Calculations on the MgBe<sub>2</sub>S<sub>3</sub>(010) surface [Cc] (5.5 Å thick film) with r2SCAN yield a surface energy γ of 0.68 J/m2. Calculations on the FePd<sub>3</sub>(100) surface [I4/mmm] (5.8 Å thick film) with HSE06 (remark: doubtful: it includes the strain energy of another functional's geometry) yield a surface energy γ of 1.58 J/m2. With r2SCAN+SOC, we obtain for the Pt<sub>2</sub>CuZn(11-20) surface [R-3m] (5.5 Å thick film) (remark: doubtful: it includes the strain energy of another functional's geometry) a surface energy γ of 1.79 J/m2. With optB86b-vdW, we obtain for the SrSiV<sub>2</sub>O<sub>8</sub>(11-20) surface [P-3] (7.9 Å thick film) (remark: doubtful: it includes the strain energy of another functional's geometry) a surface energy γ of 2.48 J/m2. Calculations on the (10-11) surface of Pd2CuSn4 [R-3m] (7.4 Å film) with PBEsol yield a surface energy γ of 0.79 J/m2. With HSE12s, we obtain for the V<sub>5</sub>W<sub>4</sub>Cr(110) surface [P4/mmm] (6.4 Å thick film) (remark: doubtful: it includes the strain energy of another functional's geometry) a surface energy γ of 3.44 J/m2. With MACE-MPA-0 (machine-learned potential), we obtain for the Cs<sub>4</sub>RuO<sub>4</sub>(100) surface [I4/m] (4.3 Å thick film) (remark: not the ground state) a surface energy γ of 0.21 J/m2. Calculations on the Pt<sub>3</sub>In<sub>8</sub>Ga(111) surface [Pm-3m] (11.1 Å thick film) with rev-vdW-DF2 (remark: doubtful: it includes the strain energy of another functional's geometry) yield a surface energy γ of 0.76 J/m2. Calculations on the (110) surface of W2Pt3Pd [Pmm2] (6.8 Å film) with r2SCAN yield a surface energy γ of 2.19 J/m2. Calculations on the (001) surface of rutile VO2 [P42/mnm] (5.6 Å film) with LDA (remark: doubtful: it includes the strain energy of another functional's geometry) yield a surface energy γ of 1.55 J/m2. With r2SCAN+rVV10, we obtain for the (100) surface of RbKMgH4 [I4mm] (8.1 Å film) a surface energy γ of 0.43 J/m2. Calculations on the (311) surface of CrRh3 [Pm-3m] (4.5 Å film) with PBEsol yield a surface energy γ of 2.83 J/m2.